* unpassivated GaP(110) surface, etch step *PH2 + *PH → *P + PH3(g) (PH3 forming from PH2 and a neighbouring PH; once the site has reacted with 3 HF), periodic slab with a lateral area of 1.25 nm²: RPBE//r2SCAN+rVV10 (remark: not checked against measurements; a better way to the gas may need less; the initial surface may have a lower form) overall barrier (largest rise from any state to a later one, desorption included) 1.00 eV
* N diffusion into the Si/Ti-terminated TiSi(210) surface, axes b < c < a, 1.0 N atoms/nm², from its most stable site on the surface to that up to 2.15 Å deep: rev-vdW-DF2 (remark: not checked against measurements; a lower route may have been missed) overall barrier (without zero-point energy) 1.12 eV, zero-point correction to the barrier -0.03 eV, rate prefactor (300 °C) 9e+12 s⁻¹
* hydroxylated hexagonal La₂O₃(0001) with a surface OH concentration of 10.0 × 10¹⁴ cm⁻², reaction O-La(iPrCp)2* + H2O → O-La(iPrCp)(OH)* + iPrCpH (co-reactant's ligand exchange; following O-H* + La(iPrCp)3 → O-La(iPrCp)2* + iPrCpH; the grafted La is bonded to one O and two OH of the surface), 1.20 nm² slab cell: rev-vdW-DF2//r2SCAN+rVV10 (remark: r2SCAN+rVV10 missed its lab check on barriers; the barrier may be largely the molecule's release from another site; the path ends above the lowest product, and the step's own rise may be far lower) overall barrier (largest rise from any state to a later one, desorption included) 1.46 eV
* outward migration of H at the Si-terminated (10-11) surface of hexagonal MoSi₂, weakest-bound of 7 H adatoms per supercell (9.8 atoms/nm²), from its preferred site 2.15 to 4.3 Å below the surface to its preferred subsurface site in the top 2.15 Å, others still adsorbed: RPBE on rescaled rev-vdW-DF2 geometries (remark: not checked against measurements) overall barrier (without zero-point energy) 0.39 eV
* OH-terminated α-cristobalite SiO₂(101) with 4.9 OH nm⁻² as single silanols, reaction O-H* + Mg(EtCp)2 → O-Mg(EtCp)* + EtCpH (first ligand exchange), periodic cell with a 1.63 nm² cross section: RPBE//r2SCAN+rVV10 (remark: r2SCAN+rVV10 missed its lab check on barriers; the path ends above the lowest product, and the step's own rise may be far lower) overall barrier (largest rise from any state to a later one, desorption included) 0.85 eV
* m-ZrO₂(-111) surface hydroxylated with 4.5 bridge-bonded OH per nm², reaction (O)2Zr(NEtMe)2* + H2O → (O)2Zr(NEtMe)(OH)* + HNEtMe (co-reactant's ligand exchange; following O-H* + Zr(NEtMe)4 → O-Zr(NEtMe)3* + HNEtMe and then O-H* + O-Zr(NEtMe)3* → (O)2Zr(NEtMe)2* + HNEtMe; the grafted Zr is bonded to four O of the surface), 1.33 nm² slab cell: rev-vdW-DF2//r2SCAN+rVV10 (remark: r2SCAN+rVV10 missed its lab check on barriers; the path ends above the lowest product, and the step's own rise may be far lower; the reference surface relaxed to a lower form) overall barrier (largest rise from any state to a later one, desorption included) 2.04 eV
* out-diffusion of sulfur at the (110) face of niobium, θ_S = 1.6 nm⁻², IS: lowest subsurface minimum at depth ≤ 2.15 Å, FS: lowest on-surface minimum: RPBE on rescaled rev-vdW-DF2 geometries (remark: not checked against measurements; a host atom moved far off its site) overall barrier (without zero-point energy) 0.20 eV
* hydroxylated wurtzite ZnO(10-10) with 3.0 singly coordinated (terminal) OH, 3.0 bridging OH and 3.0 H₂O per nm², reaction O-H* + Ti(OiPr)4 → O-Ti(OiPr)3* + iPrOH (first ligand exchange), 1.34 nm² slab cell: RPBE//r2SCAN+rVV10 (remark: r2SCAN+rVV10 missed its lab check on barriers; the path ends above the lowest product, and the step's own rise may be far lower) overall barrier (largest rise from any state to a later one, desorption included) 1.59 eV
* non-crystalline Si₂N₂O with functional groups at areal densities of 1.7 nm⁻² (NH₂), 3.4 nm⁻² (OH) and 3.4 nm⁻² (NH), etch step (*N)(*O)2Si(NH2) + HF(g) + HF(g) → (*N)(*O)SiF(NH2) + *OH + HF(g) (HF breaking the Si-O back bond, with a second HF as the proton's relay), reacting Si: initial d(Si-O) = 1.63, 1.64 Å, d(Si-N) = 1.71, 1.72 Å, 1.63 Å bond broken, 1.18 nm² supercell: rev-vdW-DF2//r2SCAN+rVV10 (remark: r2SCAN+rVV10 missed its lab check on barriers; a better way to the gas may need less; a higher saddle may lie on the way; its edge-sharing tetrahedra may be unusually reactive; one patch of a glass that a learned potential made; one site of one small amorphous model; the surface is metastable, as it has a lower form) overall barrier (largest rise from any state to a later one, desorption included) 1.37 eV
* out-diffusion of B at Si-terminated MnP-structured RhSi(011), lattice parameters b < a < c, 1.3 B atoms per nm², most stable site 2.15–4.3 Å deep → most stable site 0–2.15 Å deep: rev-vdW-DF2 (remark: not checked against measurements) overall barrier (without zero-point energy) 1.10 eV, zero-point correction to the barrier -0.01 eV, rate prefactor (300 °C) 5.8e+12 s⁻¹
* (2×1) Si(100) with one chlorine atom chemisorbed on each atom of the surface dimers, etch step (*Si)2(*SiCl)SnCl → the surface without it + SnCl2(g) (SnCl2 leaving, with its neighbour's Cl; Sn in place of the reacting Si atom), periodic slab with a lateral area of 1.18 nm²: rev-vdW-DF2//r2SCAN+rVV10 (remark: r2SCAN+rVV10 missed its lab check on barriers; for the first to leave a perfect terrace; other bonds change too; the saddle may be that of another motion) overall barrier (largest rise from any state to a later one, desorption included) 3.85 eV
* hydroxylated Al₂O₃(0001) of the α phase, with 15.3 bridging OH groups per nm², reaction O-H* + O-Zn(OH)* → (O)2Zn* + H2O (condensation; following O-H* + ZnMe2 → O-ZnMe* + CH4 and then O-ZnMe* + H2O → O-Zn(OH)* + CH4; the grafted Zn is bonded to one O and two OH of the surface), periodic cell with a 1.37 nm² cross section: HSE06-D3(BJ)//r2SCAN+rVV10 (remark: not checked against measurements; the path ends above the lowest product, and the step's own rise may be far lower) overall barrier (largest rise from any state to a later one, desorption included) 2.29 eV
* Au(111) bearing 0.9 terrace F per nm², etch step *AuF + *F → AuF2(g) (the Au is an adatom, and takes F from the terrace), lateral cell area of 1.16 nm²: RPBE//r2SCAN+rVV10 (remark: not checked against measurements; the open-shell product is less sure) overall barrier (largest rise from any state to a later one, desorption included) 1.48 eV
* outward diffusion of H at the Si-terminated Mo3Si(110) surface, the most weakly bound atom of an adsorbed layer of 10.3 H atoms/nm² (7 per cell), with the others left on the surface, from its most stable site 2.15 to 4.3 Å deep to that up to 2.15 Å deep: rev-vdW-DF2 (remark: not checked against measurements) overall barrier (without zero-point energy) 0.33 eV, zero-point correction to the barrier -0.06 eV, rate prefactor (300 °C) 1.1e+13 s⁻¹
* out-diffusion of boron at the (10-10) face of ruthenium, 1.4 B/nm², most stable site at 2.15–4.3 Å depth → most stable site at depth ≤ 2.15 Å: RPBE on rescaled rev-vdW-DF2 geometries (remark: not checked against measurements) overall barrier (without zero-point energy) 1.85 eV
* outward diffusion of S at the Si/Ti-terminated Ti5Si3(0001) surface, 2.1 S atoms/nm², from its most stable site 2.15 to 4.3 Å deep to that up to 2.15 Å deep: r2SCAN+rVV10 on rescaled rev-vdW-DF2 geometries (remark: not checked against measurements; the slab may have a lower magnetic state) overall barrier (without zero-point energy) 3.94 eV